Simulation summary

crystal; symmetry; system; method; result
TaVRhPt; Pmmm, no. 47; -; r2SCAN; "electrons per atom (filled shells, Ta 5d) 3.9; band centre from the Fermi level (filled shells, Ta 5d) -3.06 eV; electrons per atom (filled shells, V 3d) 3.8; band centre from the Fermi level (filled shells, V 3d) -1.90 eV; electrons per atom (filled shells, Rh 4d) 8.2; band centre from the Fermi level (filled shells, Rh 4d) -3.23 eV"
Ca2Ni3Si2; Pmma, no. 51; -; r2SCAN; "nearest neighbours (Ni–Si) 2.25 Å; nearest neighbours (Ca–Ni) 2.76 Å; nearest neighbours (Ca–Si) 3.08 Å"
HfCuAu; P4/mmm; -; r2SCAN; mean interband ε2 from 800 to 2500 nm 28
yttrium monosilicide (YSi); Cmcm, no. 63; -; r2SCAN; "interband ε2 (3 eV) 14; interband ε2 (5 eV) 9.8"
La8RhIrPt2; P2/m, no. 10; -; r2SCAN; "elastic constant (C11) 22.9 GPa; elastic constant (C12) 35.3 GPa; elastic constant (C13) 21.4 GPa; elastic constant (C22) 70.0 GPa; elastic constant (C23) 37.2 GPa; elastic constant (C33) 75.0 GPa"
CaLaPtAu; F-43m, no. 216; -; r2SCAN; states at the Fermi level 0.58 per eV per atom
Fe(CO3)(O2); P1, no. 1; -; r2SCAN+U+rVV10; net moment 0.00 μB/atom
CaVO2; R-3m; -; r2SCAN+U; net moment 0.00 μB/atom
Pt2Cu2Zn7; Imm2; -; r2SCAN; "absorption of a small sphere in water (400 to 700 nm) 19 μm²/μm³; absorption of a small sphere in water (700 to 1350 nm) 4.0 μm²/μm³"
AgV4Te8; F-43m, no. 216; -; r2SCAN+rVV10; net moment 0.54 μB/atom
pyrostilpnite (silver thioantimonite); -; 121Sb Mössbauer spectroscopy; r2SCAN; "isomer shift against InSb (Sb) -4.25 mm/s; quadrupole coupling (Sb) 10.98 mm/s; field gradient Vzz (Sb) -25.0 ×10²¹ V/m²; field gradient's asymmetry (Sb) 0.27"
CsSrPS4; P21/m, no. 11; -; r2SCAN+rVV10; "energy above hull 0.0 meV/atom; cohesive energy 4.07 eV/atom; density 3.25 g/cm³"
Fr2RaNb2O7; C2/m, no. 12; -; r2SCAN; "gap slope with pressure -88.5 meV/GPa; computed gap slope with log volume 3.13 eV; computed least direct gap slope with log volume 3.50 eV; hydrostatic bulk modulus 35.3 GPa"
C10H6Br6HgN2; C2/m; -; r2SCAN+rVV10; "elastic constant (C11) 27.2 GPa; elastic constant (C12) 8.0 GPa; elastic constant (C13) 8.6 GPa; elastic constant (C22) 28.0 GPa; elastic constant (C23) 7.9 GPa; elastic constant (C33) 23.7 GPa"
Pd5Pt6Al; Cmmm; -; r2SCAN; "mean Bader charge (Pd) 0.04 e; mean Bader charge (Pt) -0.39 e; mean Bader charge (Al) 2.17 e"
Ba2MgF6; P21/c; -; r2SCAN; "electrons per atom (filled shells, Ba 5p) 5.9; band centre from the valence band top (filled shells, Ba 5p) -8.32 eV; electrons per atom (filled shells, F 2p) 5.8; band centre from the valence band top (filled shells, F 2p) -0.90 eV"
Li5TlO4; P42/nmc, no. 137; -; r2SCAN; "nearest neighbours (Li–O) 1.84 Å; nearest neighbours (Tl–O) 2.09 Å"
Ba3(BO3)2; C2/m; -; r2SCAN; energy of formation -3.00 eV/atom
Ce4N2Te2Se; C2/m, no. 12; -; r2SCAN+rVV10; "mean Bader basin volume (Ce) 21.2 Å³; mean Bader basin volume (N) 15.6 Å³; mean Bader basin volume (Te) 42.4 Å³; mean Bader basin volume (Se) 30.2 Å³"
Nd2Re3B6; C2/c, no. 15; -; r2SCAN; "mean Bader charge (Nd) 1.52 e; mean Bader charge (Re) 0.17 e; mean Bader charge (B) -0.59 e"
CrFePd6; P4/mmm, no. 123; -; r2SCAN; "electrons per atom (filled shells, Cr 3d) 4.8; band centre from the Fermi level (filled shells, Cr 3d) -1.73 eV; electrons per atom (filled shells, Fe 3d) 6.3; band centre from the Fermi level (filled shells, Fe 3d) -4.14 eV; electrons per atom (filled shells, Pd 4d) 9.3; band centre from the Fermi level (filled shells, Pd 4d) -2.88 eV"
Ca2ZnBi2; P21/c; -; r2SCAN+rVV10; "electron mass (at 3° from a) 0.35 m_e; electron mass (along b) 0.64 m_e; electron mass (at 3° from the normal to the ab plane) 3.6 m_e"
Ba5In2Al2IrO13Cl; P63/mmc, no. 194; -; r2SCAN; electron mass (in the ab plane) 5.2 m_e
AlCrIrO6; P42nm, no. 102; -; r2SCAN+U; bulk modulus 242 GPa